Calculated properties

[DFT (PBEsol)] α-cristobalite GeO2 (P41212): calculated bandgap = 3.38 eV [expt.: GeO2 (rutile, P42/mnm): band gap = 4.6 eV]
[HSEsol] lutetium copper sulfide LuCuS2 (P3m1, trigonal): calculated bandgap = 2.23 eV
[hybrid DFT (HSE06)] B4AsN3 (P-43m, cubic): calculated bandgap = 1.67 eV
[DFT (r2SCAN)] tungsten iridium oxide WIrO4 (Cmmm, orthorhombic), (100) facet, slab thickness = 13.1 Å: calculated bandgap = 0.00 eV
[DFT (PBEsol)] hafnium niobium sulfide HfNbS4 (P2/m, monoclinic), two-dimensional crystal, 1 ML: calculated bandgap = 0.00 eV
[HSEsol] SnSb2Te4 (R-3m), sheet, 2 layers: calculated bandgap = 0.53 eV
[rev-vdW-DF2] molybdenum rhenium sulfide MoReS4 (Pmma, orthorhombic): calculated bandgap = 0.00 eV
[DFT (PBE)] Ti4PbSrBa2O12 (Cm, monoclinic): calculated bandgap = 2.33 eV